Relaxed structures from a DFT study of interstitial Mn in GaAlAs2 (P-4m2)

They can include metastable forms and reference structures, such as a clean host or a free molecule. Learned potentials proposed many of the starting structures, and made any amorphous part.

A periodic cell (Al12As24Ga12Mn, atomic moments summing to 2.9 μB), relaxed in r2SCAN:
49
Lattice="-4.0142 -8.0284 -5.6691 4.0142 -8.0284 5.6691 -8.0284 4.0142 5.6691" pbc="T T T"
Al -6.04 -5.982 -2.858
Al -2.007 -6.011 -2.828
As -5.935 -7.987 -1.502
As -1.989 -12.024 -1.398
As -1.982 -8.028 -1.436
As -6.036 -3.998 -1.422
As -2.025 -4.003 -1.426
Ga 0.004 -16.033 0.004
Ga -3.976 -12.043 0.015
Ga -3.976 -7.997 -0.026
Ga -0.004 -8.04 0.006
Ga -8.019 -4.004 0.029
Ga -4.024 -4 -0.002
Ga -0.019 -4.008 -0.006
As 0 -14.034 1.426
As -4.063 -10.009 1.413
As -0.015 -10.032 1.43
As -8.017 -6.017 1.416
As -4.03 -6.011 1.413
As -0.024 -6.022 1.408
As -8.025 -1.999 1.434
As -4.017 -2.012 1.441
As 0.044 -1.999 1.386
Al -2.03 -10.024 2.839
Al 1.993 -10.018 2.842
Al -10.02 -6.025 2.833
Al -6.027 -6.033 2.834
Al -2.034 -6.04 2.81
Al -1.945 -2.002 2.773
Al -6.013 -10.015 2.931
Al 1.9 -6.016 2.911
Al -6.026 -2.005 2.852
As -6.066 -4.03 4.23
As -1.905 -4.042 4.182
As -6.072 0.024 4.218
As -6 -12.039 4.284
As -5.986 -7.996 4.287
As -2.013 -8.024 4.251
As 1.981 -8.032 4.281
Mn -2.809 -2.003 5.358
Ga -8.004 -8.018 5.678
Ga -3.993 -8.02 5.7
Ga -0.016 -8.039 5.695
Ga -4.091 -4.055 5.673
Ga -4.1 0.045 5.673
As -4.021 -6.015 7.097
As -0.02 -6.018 7.1
As -4.071 -2.01 7.356
Al -2.024 -5.986 8.513

A periodic cell (Al12As24Ga12Mn, atomic moments summing to 3 μB), relaxed in r2SCAN with forces of up to 0.16 eV/Å left:
49
Lattice="-4.0142 -8.0284 -5.6691 4.0142 -8.0284 5.6691 -8.0284 4.0142 5.6691" pbc="T T T"
As -3.957 -6.067 -3.92
Al -6.045 -6.041 -2.722
As -2.114 -12.034 -1.499
As -6.067 -8.075 -1.387
As -1.995 -8.064 -1.389
As -6.047 -4.003 -1.398
As -1.982 -3.992 -1.396
Mn -1.362 -14.075 -0.102
Ga -0.001 -8.082 0.013
Ga -4.03 -8.039 -0.005
Ga -11.983 -4.039 -0.005
Ga -8.034 -4.017 0.021
Ga -4.015 -4.018 -0.017
As 0.009 -10.081 1.411
As -4.03 -10.048 1.408
As -8.028 -6.033 1.417
As -4.032 -6.024 1.394
As -0.053 -6.04 1.368
As -8.02 -2.007 1.426
As -4.018 -2.014 1.405
As 0.004 -2.012 1.412
Al -6.03 -10.052 2.834
Al -2.012 -10.067 2.812
Al -10.026 -6 2.809
Al -6.02 -6.024 2.822
Al -2.035 -6.029 2.81
Al 1.915 -6.036 2.777
Al -6.013 -2.018 2.833
Al -2.012 -2.005 2.816
Al -9.919 -2.01 2.947
As -5.986 -12.072 4.219
As 1.918 -8.072 4.155
As -5.999 -8.031 4.215
As -2.042 -8.045 4.204
As -6.04 -4.028 4.238
As -2.066 -4.021 4.213
As -6.014 -0.011 4.238
Ga -0.045 -8.067 5.622
Ga -4.018 -8.046 5.647
Ga -0.066 -3.99 5.623
Ga -7.974 -8.062 5.668
Ga -4.042 -4.015 5.663
Ga -8.013 0.009 5.674
Ga -4.039 -0.037 5.702
As 0.059 -6.033 7.035
As -3.979 -6.038 7.06
As -4.051 -2.036 7.118
Al -5.986 -6.07 8.458
Al -1.969 -6.043 8.483

A periodic cell (Al12As24Ga12Mn, charge -1, atomic moments summing to 2.4 μB), relaxed in r2SCAN with forces of up to 0.12 eV/Å left:
49
Lattice="-4.0142 -8.0284 -5.6691 4.0142 -8.0284 5.6691 -8.0284 4.0142 5.6691" pbc="T T T"
Al -2.054 -10.035 -2.842
Al -6.057 -6.034 -2.81
Al -2.028 -6.023 -2.808
As -2.015 -12.023 -1.411
As -6.117 -8.013 -1.354
As -2.075 -8.042 -1.415
As -6.025 -4.013 -1.424
As -1.963 -4.021 -1.391
Ga -0.023 -12.06 0.034
Ga -4.007 -12.019 0.001
Ga -0.092 -8.105 0.031
Ga -4.076 -8.018 0.026
Ga -8.043 -4.018 -0.02
Ga -3.989 -4.021 -0.018
Ga -8.143 -7.976 0.113
As -0.026 -14.062 1.446
As -4.022 -10.023 1.439
As -4.058 -6.002 1.441
As -8.088 -2.046 1.399
As -4.029 -2.023 1.397
As -0.059 -1.949 1.447
As 0.001 -10.077 1.453
As -0.097 -6.171 1.471
As -8.049 -5.941 1.463
Al -6.058 -1.973 2.747
Al -2.013 -10.027 2.846
Al 1.987 -5.964 2.813
Al -6.009 -9.993 2.872
Al 2.011 -10.037 2.872
Al -2.056 -6.02 2.857
Al -6.053 -5.94 2.87
Al -2.06 -1.96 2.863
As -6.047 0.061 4.001
As 1.983 -7.996 4.237
As -1.996 -4.005 4.219
As -6.047 -12.02 4.255
As -6.05 -7.976 4.258
As -2.044 -8.029 4.268
As -6.048 -3.911 4.301
Ga -4.043 -8.062 5.694
Ga -0.014 -8.027 5.671
Ga 3.973 -8.011 5.674
Ga -3.968 -4.079 5.679
Ga -7.962 0.047 5.745
Mn -6.032 -1.459 5.948
As -4.047 -6.06 7.078
As -0.007 -5.996 7.07
As -3.962 -2.165 7.153
Al -2.024 -5.93 8.443

A periodic cell (Al12As24Ga12Mn, charge -1, atomic moments summing to 2.6 μB), relaxed in r2SCAN with forces of up to 0.12 eV/Å left:
49
Lattice="-4.0142 -8.0284 -5.6691 4.0142 -8.0284 5.6691 -8.0284 4.0142 5.6691" pbc="T T T"
Al -6.039 -6.047 -2.854
Al -2.121 -10.062 -2.768
As -5.905 -8.105 -1.537
As -1.972 -4.052 -1.473
As -5.92 -3.971 -1.548
As -2.047 -12.078 -1.403
As -1.988 -8.029 -1.422
Ga -8.044 -7.945 -0.069
Mn -6.515 -6.028 -0.128
Ga -8.065 -4.107 -0.065
Ga -3.973 -3.991 -0.066
Ga -0.008 -12.057 0.001
Ga -3.982 -8.081 -0.027
As -0.014 -14.073 1.396
As -4.048 -10.06 1.411
As -0.007 -10.034 1.395
As -4.113 -6.026 1.372
As -0.029 -6.033 1.404
As -8.023 -2.08 1.363
As -4.031 -2.011 1.371
As -0.023 -2.04 1.381
As -8.108 -6.006 1.691
Al -6.06 -10.023 2.82
Al -2.029 -10.008 2.787
Al -2.055 -6.029 2.807
Al -2.034 -2.062 2.783
Al -10.027 -2.048 2.783
Al -6.039 -2.041 2.791
Al -6.051 -6.023 2.941
As -6.064 -12.043 4.202
As -2.044 -8.031 4.213
As 1.996 -8.038 4.209
As -2.025 -4.038 4.227
As -6.041 -0.044 4.195
As -6.01 -8.054 4.271
As -5.974 -3.988 4.265
Ga -0.016 -8.022 5.619
Ga -7.995 -4.017 5.646
Ga -8.009 -0.033 5.64
Ga -4.015 -8.062 5.696
Ga 4 -8.042 5.65
Ga -0.029 -4.058 5.677
Ga -3.994 -3.987 5.704
As -4.022 -1.945 7.047
As -0.027 -6.057 7.078
As -4.015 -6.028 7.072
Al -6.025 -6.038 8.48
Al -2.019 -6.042 8.503
Al -6.03 -2.006 8.473

A periodic cell (Al12As24Ga12Mn, charge -1, atomic moments summing to 3.3 μB), relaxed in r2SCAN with forces of up to 0.18 eV/Å left:
49
Lattice="-4.0142 -8.0284 -5.6691 4.0142 -8.0284 5.6691 -8.0284 4.0142 5.6691" pbc="T T T"
Al -2.034 -10.047 -2.836
Al -6.059 -6.031 -2.823
Al -2.023 -6.048 -2.814
As -2.004 -12.066 -1.445
As -2.043 -8.055 -1.402
As -6.066 -8.01 -1.37
As -6.033 -4.018 -1.43
As -1.996 -4.045 -1.403
Ga -0.008 -12.066 0.025
Ga -3.991 -12.024 -0.009
Ga -0.054 -8.092 0.039
Ga -4.046 -8.02 0.028
Ga -8.054 -4.006 -0.035
Ga -4.004 -4.036 -0.003
Ga 0.003 -3.883 0.034
Ga -8.031 -7.9 0.078
As -0.027 -14.058 1.444
As -0.02 -10.08 1.44
As -4.037 -10.024 1.429
As -4.039 -6.024 1.439
As -8.088 -2.044 1.395
As -4.041 -2.039 1.405
As -0.051 -6.142 1.478
As -8.032 -5.913 1.464
As -0.065 -1.919 1.48
Al -2.029 -10.03 2.845
Al -6.066 -2.005 2.759
Al 1.991 -10.077 2.854
Al -6.028 -9.993 2.864
Al 1.975 -6.106 2.902
Al -6.031 -5.979 2.872
Al -2.04 -6.014 2.864
Al -2.073 -1.972 2.871
As -6.006 0.062 3.953
As -6.063 -12.026 4.242
As -2.009 -4.003 4.242
As 1.964 -8.093 4.298
As -6.041 -8.001 4.254
As -2.051 -8.031 4.264
As -6.052 -3.946 4.282
Ga -4.045 -8.058 5.701
Ga -0.055 -8.042 5.701
Ga 3.976 -8.007 5.693
Ga -4.01 -4.053 5.681
Mn -6.022 -1.195 5.967
As -4.063 -6.048 7.068
As -0.012 -6 7.059
As -4.022 -2.133 7.167
Al -2.036 -5.925 8.423

A periodic cell (Al12As24Ga12Mn, charge +1, atomic moments summing to 3.7 μB), relaxed in r2SCAN with forces of up to 0.31 eV/Å left:
49
Lattice="-4.0142 -8.0284 -5.6691 4.0142 -8.0284 5.6691 -8.0284 4.0142 5.6691" pbc="T T T"
Ga -4.017 -8.03 -5.616
Al -2.018 -10.036 -2.807
Al -6.035 -5.995 -2.826
Al -2.005 -6.022 -2.807
As -2.022 -12.034 -1.397
As -5.994 -8.015 -1.44
As -2.024 -8.031 -1.399
As -6.031 -4 -1.415
As -1.983 -4.025 -1.403
Ga -7.986 -7.952 -0.053
Ga -0.019 -12.071 0.035
Ga -4.022 -12.017 0.021
Ga -4.027 -8.018 0.023
Ga -8.044 -3.98 -0.014
Ga -4.008 -4.011 -0.015
Ga -0.089 -8.138 0.081
As -4.046 -10.014 1.436
As -8.07 -5.984 1.408
As -4.058 -5.997 1.425
As -8.056 -1.993 1.419
As -3.988 -2.012 1.391
As 0.009 -2.011 1.449
As -0.003 -14.059 1.456
As -0.018 -10.103 1.481
As -0.107 -6.166 1.581
Al -5.999 -1.95 2.734
Al -6.072 -5.996 2.81
Al -2.013 -1.995 2.832
Al -6.03 -9.972 2.868
Al -2.045 -10.021 2.862
Al 1.998 -10.04 2.877
Al -2.135 -5.997 2.921
Al 1.957 -6.059 2.96
As -5.935 0.1 4.083
As -6.06 -11.982 4.256
As 2.009 -8.062 4.315
As -6.061 -7.967 4.259
As -2.045 -8.02 4.278
As -6.07 -3.959 4.255
As -2.02 -3.975 4.268
Ga -4.048 -8.015 5.68
Ga -0.03 -8.006 5.691
Ga -4.019 -4.014 5.674
Mn -6.285 -1.802 5.703
Ga -8.006 0.035 5.695
As -4.06 -5.999 7.089
As -0.007 -5.99 7.092
As -4.075 -1.966 7.104
Al -2.036 -5.883 8.443

A periodic cell (Al12As24Ga12Mn, charge -1, atomic moments summing to 2.7 μB), relaxed in r2SCAN with forces of up to 0.18 eV/Å left:
49
Lattice="-4.0142 -8.0284 -5.6691 4.0142 -8.0284 5.6691 -8.0284 4.0142 5.6691" pbc="T T T"
Al -2.046 -9.974 -2.884
Al -2.076 -5.996 -2.858
Al -6.078 -5.991 -2.699
As -1.925 -11.986 -1.572
As -2.049 -7.999 -1.452
As -6.017 -8.027 -1.386
As -5.995 -3.953 -1.388
As -2.047 -4.004 -1.437
Ga -8.047 -8.007 0.001
Ga -4.017 -8.028 0.037
Ga -8.024 -3.991 -0.014
Ga -4.01 -3.959 0.047
Ga -0.046 -4.032 0.014
As -0.132 -14.02 1.378
As -4.003 -10.065 1.386
As -0.036 -10.019 1.369
As -8.047 -5.989 1.402
As -4.017 -5.999 1.421
As -0.03 -6.03 1.413
As -8.077 -1.99 1.41
As -0.054 -2.004 1.408
As -4.025 -1.927 1.404
Al 1.959 -10.059 2.782
Al -6.016 -10.045 2.791
Al -2.022 -10.025 2.818
Al -6.035 -6.006 2.817
Al -2.015 -6.012 2.849
Al -6.046 -1.976 2.81
Al -2.043 -1.977 2.844
As 2.083 -8.06 4.124
As -5.998 -8.035 4.201
As -2.012 -8.028 4.234
As -6.038 -3.992 4.214
As -2.017 -3.997 4.234
As -6.035 -12.01 4.255
As -6.076 -0.008 4.273
Ga -8.012 -7.981 5.595
Ga -4.007 -8.03 5.647
Mn 1.594 -5.997 5.626
Ga -8.049 -3.985 5.628
Ga -4.023 -4.001 5.647
Ga -0.006 -7.916 5.664
Ga -0.004 -4.085 5.661
As -4.058 -6.02 7.052
As -4.013 -2.002 7.053
As -0.107 -5.989 7.386
Al -6.014 -2.005 8.452
Al -2.155 -6.015 8.585
Ga -4.022 -4.035 11.315

A periodic cell (Al12As24Ga12Mn, charge -1, atomic moments summing to 2.5 μB), relaxed in r2SCAN:
49
Lattice="-4.0142 -8.0284 -5.6691 4.0142 -8.0284 5.6691 -8.0284 4.0142 5.6691" pbc="T T T"
Al -6.046 -5.996 -2.849
As -5.93 -8.008 -1.513
As -1.988 -12.021 -1.393
As -1.971 -8.024 -1.446
As -6.03 -4.005 -1.423
As -2.029 -4.003 -1.428
Ga -3.971 -12.045 0.025
Ga -3.971 -7.989 -0.029
Ga -8.016 -4 0.031
Ga -4.018 -3.995 0.011
Ga -0.016 -4.018 -0.005
As -0.008 -14.035 1.432
As -4.071 -9.999 1.4
As -0.025 -10.036 1.433
As -8.026 -6.017 1.417
As -4.042 -6.007 1.424
As -0.035 -6.024 1.41
As -8.023 -1.987 1.434
As -4.015 -2.007 1.445
As 0.042 -2.008 1.379
Al -2.04 -10.032 2.835
Al 1.991 -10.024 2.838
Al -10.021 -6.028 2.829
Al -6.038 -6.027 2.838
Al -2.04 -6.026 2.817
Al -10.033 -1.993 2.834
Al -1.934 -2.024 2.769
Al -6.026 -10.02 2.899
Al 1.897 -6.007 2.907
Al -6.018 -2.017 2.86
As -2.023 -8.024 4.245
As -6.043 -4.037 4.245
As -1.888 -4.039 4.182
As -6.068 0.016 4.218
As -6 -12.035 4.265
As -5.996 -8.003 4.275
As 1.981 -8.034 4.276
Mn -2.786 -1.996 5.352
Ga -8.014 -12.02 5.676
Ga -8.005 -8.021 5.685
Ga -4.006 -8.01 5.7
Ga -0.021 -8.04 5.694
Ga -8.021 -4.029 5.673
Ga -4.042 -4.013 5.7
Ga -4.108 0.029 5.705
As -4.027 -6.009 7.098
As -0.026 -6.023 7.101
As -4.095 -1.982 7.344
Al -2.029 -5.993 8.509

A periodic cell (Al12As24Ga12Mn, charge -2, atomic moments summing to 2.8 μB), relaxed in r2SCAN with forces of up to 0.12 eV/Å left:
49
Lattice="-4.0142 -8.0284 -5.6691 4.0142 -8.0284 5.6691 -8.0284 4.0142 5.6691" pbc="T T T"
Al -2.057 -10.053 -2.862
Al -6.064 -6.047 -2.807
Al -2.025 -6.017 -2.805
As -2.004 -12.015 -1.396
As -2.078 -8.053 -1.432
As -6.009 -4.014 -1.434
As -1.945 -4.014 -1.391
As -6.137 -8.01 -1.331
Ga -3.991 -12.015 0.016
Ga -0.089 -8.116 0.006
Ga -4.078 -8.02 0.013
Ga -8.035 -4.004 -0.038
Ga -3.962 -4.033 -0.003
Ga -0.004 -12.064 0.057
Ga 0.081 -3.918 0.121
Ga -8.136 -7.933 0.174
As -0.004 -10.068 1.445
As -4.037 -10.008 1.441
As -0.103 -6.189 1.434
As -4.053 -6.029 1.438
As -8.09 -2.048 1.396
As -4.038 -2.026 1.393
As -0.03 -14.067 1.453
As -8.039 -5.894 1.47
As -0.087 -1.889 1.461
Al -2.018 -10.023 2.84
Al -2.039 -6.034 2.842
Al 1.976 -5.929 2.808
Al -6.061 -1.995 2.758
Al -6.035 -10.005 2.857
Al 2.006 -10.037 2.865
Al -6.04 -5.976 2.873
Al -2.079 -1.947 2.874
As -6.014 0.033 3.995
As -6.051 -12.039 4.239
As 1.968 -7.986 4.225
As -1.976 -4.014 4.2
As -6.052 -8.009 4.251
As -2.05 -8.033 4.27
As -6.038 -3.944 4.288
Ga -4.05 -8.07 5.702
Ga -0.024 -8.027 5.678
Ga 3.96 -7.987 5.66
Ga -3.953 -4.099 5.664
Mn -6.027 -1.361 6.013
As -4.053 -6.074 7.071
As -0.016 -6.003 7.07
As -3.978 -2.191 7.124
Al -2.034 -5.97 8.445

A periodic cell (Al12As24Ga12Mn, atomic moments summing to 3.1 μB), relaxed in r2SCAN:
49
Lattice="-4.0142 -8.0284 -5.6691 4.0142 -8.0284 5.6691 -8.0284 4.0142 5.6691" pbc="T T T"
Al -2.053 -10.053 -2.873
Al -2.045 -6.056 -2.844
Al -6.074 -5.947 -2.755
As -2.06 -12.082 -1.436
As -2.048 -8.063 -1.444
As -6.033 -7.987 -1.429
As -2.055 -4.05 -1.438
As -6.014 -3.947 -1.385
Ga -8.035 -7.997 -0.02
Ga -4.033 -7.952 0.009
Ga -0.029 -8.02 -0.027
Ga -8.043 -3.994 -0.002
Ga -4.025 -3.955 0.033
Ga -0.041 -4.035 -0.019
Ga -4.103 -11.928 0.05
As -0.074 -14.02 1.387
As -0.054 -10.023 1.391
As -4.023 -9.937 1.435
As -8.055 -6.009 1.414
As -4.022 -5.963 1.432
As -0.047 -6.029 1.396
As -8.069 -1.991 1.411
As -0.049 -2.029 1.397
As -4.037 -1.943 1.409
Al -6.043 -10.021 2.82
Al -6.04 -6.004 2.822
Al -6.049 -1.991 2.814
Al -2.045 -1.957 2.823
Al -2.023 -9.991 2.854
Al -2.018 -6.002 2.855
As 2.137 -8.113 4.051
As -6.028 -12.017 4.244
As -6.025 -8.016 4.22
As -6.053 -3.997 4.226
As -2.035 -3.971 4.234
As -6.055 0 4.246
As -1.981 -8 4.262
Ga -8.021 -7.981 5.639
Ga -4.006 -8.026 5.642
Ga -8.028 3.966 5.635
Ga 0.067 -7.94 5.672
Mn 1.783 -6.223 5.684
Ga -4.048 -3.991 5.654
As -4.054 -6.022 7.043
As -4.012 -1.974 7.047
As -0.091 -5.814 7.257
Al -6.065 -6.118 8.427
Al -6.029 -2.059 8.403
Al -2.131 -6.015 8.548

A periodic cell (Al12As24Ga12Mn, atomic moments summing to 3 μB), relaxed in r2SCAN with forces of up to 0.18 eV/Å left:
49
Lattice="-4.0142 -8.0284 -5.6691 4.0142 -8.0284 5.6691 -8.0284 4.0142 5.6691" pbc="T T T"
Ga -4.024 -8.018 -5.619
Al -2.027 -10.033 -2.814
Al -6.054 -6.024 -2.812
Al -2.017 -6.039 -2.805
As -2.009 -12.059 -1.432
As -6.09 -8.015 -1.372
As -2.044 -8.04 -1.385
As -6.034 -4.01 -1.426
As -1.975 -4.045 -1.386
Ga -0.019 -12.063 0.025
Ga -4.008 -12.026 -0.012
Ga -4.062 -8.018 0.029
Ga -8.125 -7.941 0.028
Ga -8.053 -4.013 -0.032
Ga -4.008 -4.026 -0.02
Ga -0.06 -8.091 0.059
As -4.028 -10.029 1.428
As -8.055 -5.952 1.445
As -4.043 -6.001 1.44
As -8.096 -2.037 1.382
As -4.024 -2.033 1.399
As -0.019 -14.051 1.459
As -0.007 -10.085 1.458
As -0.039 -6.133 1.52
As -0.03 -1.967 1.476
Al -6.064 -1.968 2.708
Al -2.025 -10.027 2.847
Al -6.05 -5.943 2.848
Al 2.004 -10.074 2.872
Al -6.008 -9.973 2.87
Al 1.988 -6.119 2.943
Al -2.061 -5.998 2.878
Al -2.056 -1.974 2.862
As -6.056 0.093 3.944
As -6.058 -11.998 4.251
As 1.99 -8.1 4.325
As -6.05 -7.961 4.252
As -2.039 -8.024 4.261
As -2.024 -3.988 4.257
As -6.064 -3.902 4.279
Ga -4.043 -8.045 5.677
Ga -0.041 -8.03 5.697
Ga -4.023 -4.055 5.687
Ga -7.972 0.085 5.699
Mn -6.033 -1.463 5.832
As -4.06 -6.043 7.073
As -0.001 -5.989 7.068
As -4.022 -2.122 7.186
Al -2.029 -5.88 8.415

A periodic cell (Al12As24Ga12Mn, charge +2, atomic moments summing to 4.4 μB), relaxed in r2SCAN:
49
Lattice="-4.0142 -8.0284 -5.6691 4.0142 -8.0284 5.6691 -8.0284 4.0142 5.6691" pbc="T T T"
Al -6.029 -6.018 -2.855
As -2.041 -12.008 -1.456
As -6.028 -8.017 -1.456
As -2.036 -8.013 -1.47
As -2.033 -4.017 -1.456
As -6.025 -4.019 -1.447
Ga -8.018 -8.006 -0.025
Ga -4.03 -8.009 -0.04
Ga -11.938 -4 0.033
Ga -8.032 -4.004 -0.036
Ga -4.029 -4.004 -0.025
As -0.008 -14.027 1.402
As -0.004 -10.066 1.354
As -4.035 -10.016 1.366
As -8.034 -6.002 1.378
As -4.037 -6.012 1.374
As -0.01 -5.953 1.353
As -8.03 -2.008 1.389
As -4.018 -2.013 1.396
As -0.008 -1.997 1.408
Al -2.074 -10.084 2.799
Al -6.022 -10.029 2.794
Mn -0.021 -8.01 2.782
Al -10.021 -5.999 2.791
Al -6.036 -5.996 2.784
Al -2.075 -5.945 2.804
Al -10.03 -1.997 2.796
Al -6.027 -1.984 2.797
Al -2.02 -1.984 2.811
As -6.011 -12.029 4.196
As -6.025 -8.009 4.183
As -2.066 -8.014 4.237
As 2.045 -8.009 4.242
As -6.008 -3.997 4.191
As -2.014 -3.98 4.225
As -6 0.011 4.207
Ga -8.031 -3.992 5.534
Ga -8.026 0.121 5.549
Ga -8.039 -8.109 5.553
Ga -4.024 -3.985 5.629
Ga -0.02 -4.005 5.648
Ga -4.124 -8.018 5.708
Ga -0.01 -8.016 5.724
As -4 -5.988 7.047
As -4.001 -1.99 7.044
As -0.001 -5.994 7.07
Al -5.973 -6.053 8.469
Al -2.005 -6.014 8.477
Al -5.971 -1.937 8.461

A periodic cell (Al12As24Ga12Mn, charge +1, atomic moments summing to 3.8 μB), relaxed in r2SCAN:
49
Lattice="-4.0142 -8.0284 -5.6691 4.0142 -8.0284 5.6691 -8.0284 4.0142 5.6691" pbc="T T T"
Al -5.986 -6.066 -2.825
As -1.993 -12.103 -1.442
As -5.992 -8.077 -1.435
As -1.98 -8.083 -1.431
As -5.981 -4.066 -1.418
As -1.987 -4.065 -1.433
Ga -3.989 -8.073 -0.017
Ga -11.926 -4.064 0.038
Ga -7.989 -4.066 -0.004
Ga -3.979 -4.071 0.004
As 0.035 -14.099 1.432
As 0.023 -10.159 1.386
As -3.986 -10.082 1.39
As -8 -6.072 1.405
As -3.994 -6.08 1.409
As 0.016 -5.999 1.38
As -7.992 -2.065 1.418
As -3.981 -2.094 1.447
As 0.034 -2.057 1.436
Al -5.982 -10.096 2.812
Al -2.011 -10.121 2.82
Mn 0.08 -8.082 2.823
Al -9.987 -6.075 2.829
Al -6 -6.057 2.817
Al -2.009 -6.039 2.82
Al -9.99 -2.06 2.834
Al -5.994 -2.064 2.835
Al -1.974 -2.058 2.844
As -5.97 -12.091 4.228
As -5.988 -8.078 4.202
As -5.992 -4.066 4.24
As -1.975 -4.062 4.247
As -5.97 -0.051 4.226
As -1.977 -8.082 4.281
As 2.047 -8.079 4.307
Ga -7.993 -8.171 5.589
Ga -7.999 -4.069 5.64
Ga -7.986 0.042 5.595
Ga -4.051 -8.082 5.699
Ga -3.986 -4.056 5.654
Ga 0.027 -4.072 5.665
Ga -3.975 -0.049 5.665
Ga 0.033 -8.088 5.793
As -3.966 -6.058 7.07
As 0.037 -6.047 7.111
As -3.969 -2.061 7.067
Al -5.949 -6.09 8.478
Al -1.972 -6.069 8.5
Al -5.958 -2.046 8.464

A periodic cell (Al12As24Ga12Mn, charge +1, atomic moments summing to 3.8 μB), relaxed in r2SCAN:
49
Lattice="-4.0142 -8.0284 -5.6691 4.0142 -8.0284 5.6691 -8.0284 4.0142 5.6691" pbc="T T T"
Al -6.062 -6.019 -2.918
Al -2.056 -10.027 -2.842
As -2.003 -12.038 -1.471
As -6.01 -8.088 -1.547
As -1.999 -8.008 -1.473
As -1.988 -3.996 -1.49
As -6.003 -3.948 -1.508
Ga -8.059 -3.946 -0.061
Ga -3.96 -3.913 -0.054
Ga -3.993 -8.091 -0.05
Mn -5.933 -6.037 -0.046
As 0.019 -1.99 1.341
As -0.015 -14.032 1.375
As -4.022 -10.052 1.373
As 0.016 -10.024 1.362
As -8.042 -5.993 1.393
As -3.974 -5.985 1.406
As 0.014 -6.003 1.358
As -8.03 -1.983 1.39
As -4.017 -1.963 1.377
Al -1.994 -9.971 2.733
Al -1.985 -2.072 2.726
Al -6.019 -10.014 2.79
Al -1.938 -6.022 2.823
Al -10.052 -1.992 2.783
Al -6.019 -1.992 2.792
Al -6.014 -6.008 2.873
As -6.034 -12.025 4.188
As -6.017 -8.031 4.216
As -2.01 -8.028 4.206
As 2.007 -8.011 4.189
As -6.022 -3.981 4.212
As -2.009 -4.013 4.198
As -6.016 0.022 4.182
Ga -8.027 -8.016 5.627
Ga -4.011 -8.012 5.636
Ga 0.011 -8.005 5.612
Ga -8.026 -4.003 5.628
Ga -4.011 -3.997 5.626
Ga 0.002 -4.014 5.612
Ga -8.016 0.011 5.61
Ga -4.028 -0.021 5.609
As -4.016 -6 7.034
As -0.028 -6.008 7.027
As -4.007 -1.997 7.047
Al -2.017 -6 8.449
Al -6.014 -5.998 8.452
Al -6.018 -1.993 8.452
Ga -4.024 -3.982 11.284

A periodic cell (Al12As24Ga12Mn, atomic moments summing to 3.1 μB), relaxed in r2SCAN:
49
Lattice="-4.0142 -8.0284 -5.6691 4.0142 -8.0284 5.6691 -8.0284 4.0142 5.6691" pbc="T T T"
Al -6.035 -5.975 -2.869
Al -2.009 -9.977 -2.818
Al -2.01 -5.971 -2.837
As -6.024 -3.94 -1.541
As -2.013 -11.992 -1.432
As -6.034 -7.957 -1.442
As -2.022 -7.964 -1.426
As -1.974 -3.945 -1.449
Ga -3.971 -3.896 -0.09
Ga -0.002 -16.012 -0.001
Ga -4.019 -11.977 -0.01
Ga -0.028 -12.005 0.022
Ga -7.999 -7.972 0.025
Ga -4.044 -7.959 -0.011
Ga -8.04 -3.961 -0.042
Ga 0.002 -3.953 0.03
As -0.003 -14.015 1.42
As -4.024 -9.968 1.392
As 0.009 -9.966 1.39
As -4.065 -5.964 1.418
As -0.002 -5.978 1.401
Mn -5.997 -3.994 1.353
As -8.016 -1.919 1.444
As -4.011 -1.877 1.407
As -0.002 -1.947 1.43
As -8.018 -5.993 1.461
Al -6.014 -10.001 2.82
Al -2.006 -9.947 2.783
Al -2.026 -5.946 2.802
Al -2.014 -1.932 2.832
Al -5.996 -1.832 2.848
Al -6.035 -6.123 2.906
As -5.997 -3.966 4.148
As -6.024 -12.001 4.24
As -2.025 -7.956 4.203
As 2.012 -7.97 4.233
As -1.999 -3.948 4.215
As -6.02 -8.058 4.315
As -6.013 0.098 4.297
Ga -0.021 -7.941 5.621
Ga -8.006 -3.96 5.615
Ga -4.001 -3.956 5.634
Ga -3.977 -7.965 5.687
As -0.011 -5.961 7.06
As -4.007 -5.948 7.075
As -4.014 -1.969 7.08
Al -1.998 -5.97 8.489
Al -6.018 -5.947 8.478
Al -6.022 -1.953 8.491

A periodic cell (Al12As24Ga12Mn, atomic moments summing to 3.1 μB), relaxed in r2SCAN:
49
Lattice="-4.0142 -8.0284 -5.6691 4.0142 -8.0284 5.6691 -8.0284 4.0142 5.6691" pbc="T T T"
Al -5.967 -5.981 -2.925
Al -2.091 -10.037 -2.783
As -5.883 -3.932 -1.604
As -2.021 -12.05 -1.399
As -6.02 -7.962 -1.399
As -1.97 -8.016 -1.446
As -1.986 -4.013 -1.419
Ga -3.943 -8.082 -0.004
Ga -3.993 -3.974 -0.005
Mn -6.199 -5.697 0.13
Ga -7.95 -4.023 0.07
As 0.05 -14.065 1.376
As -4.019 -10.064 1.411
As 0.023 -10.021 1.4
As -4.016 -6.071 1.396
As -0.002 -6.013 1.423
As -8.015 -1.995 1.427
As -4.024 -1.982 1.419
As -0.025 -1.996 1.417
As -8.115 -6.224 1.57
Al -1.998 -9.929 2.772
Al -2.001 -5.971 2.849
Al 2.006 -6.015 2.843
Al -10.02 -1.99 2.826
Al -6.022 -2.013 2.835
Al -2.025 -1.966 2.829
Al -5.991 -10.045 2.873
Al -6.048 -5.987 2.871
As -2.009 -7.984 4.245
As 2.031 -8.027 4.238
As -5.949 -12.054 4.27
As -5.986 -8.02 4.253
As -5.996 -3.993 4.27
As -2.013 -3.968 4.254
As -6.011 -0.014 4.255
Ga -7.979 -12.051 5.639
Ga -8.01 -8.023 5.656
Ga -4.003 -8.03 5.688
Ga 0.021 -8.025 5.653
Ga -4 -4.054 5.706
Ga -7.999 -4.003 5.669
Ga -0.004 -4.046 5.683
Ga -4.056 -0.113 5.722
Ga -8.017 -0.001 5.678
As -3.987 -6.048 7.118
As 0.004 -6.044 7.087
As -3.991 -2.078 7.135
Al -6.011 -6.021 8.507
Al -1.975 -6.024 8.533
